Calculated properties

PBEsol ΔSCF on r²SCAN+rVV10 geometries run on pristine (-111) facet of m-ZrO2, surface Zr atom (bonded to 6 O, and to F of the adsorbate; 1.6 Å below the adsorbate-free surface's top heavy atom; one of 3 alike) beside reacted NF3 (split into NO (with O from the slab, with no bond to the surface) and 3 × F (on Zr)), coverage 0.75 per nm² (remark: its lab check passed, but had no case like this; other products may be lower; less sure for a transition metal in a compound) finished: Zr 3d5/2 core-level shift with respect to the substrate line = 0.20 eV
r²SCAN ΔSCF on r²SCAN+rVV10 geometries run on amorphous SiO2 with 4.1 OH groups/nm², Zr atom (in C7H11NZr; bonded to N and 5 C, and to 2 O of the surface) of the adsorbed product of the step O-H* + O-Zr(C5H5)(NMe2)2* → (O)2Zr(C5H5)(NMe2)* + HNMe2 (earlier: ZrCp(NMe2)3 binds at O-H and loses NMe2 as HNMe2), coverage 0.69 per nm² (remark: not checked against measurements; one small patch, and a learned potential made the glass; the surface is metastable, as it has a lower form; the product may have lower forms; less sure for a transition metal in a compound) finished: core-level Zr 3d5/2 binding-energy shift (relative to Zr bonded to 3 N and 5 C in gaseous ZrCp(NMe2)3) = 2.07 eV, initial-state part of the Zr 3d5/2 shift (relative to Zr bonded to 3 N and 5 C in gaseous ZrCp(NMe2)3) = 2.35 eV, final-state (screening) part of the Zr 3d5/2 shift (relative to Zr bonded to 3 N and 5 C in gaseous ZrCp(NMe2)3) = -0.28 eV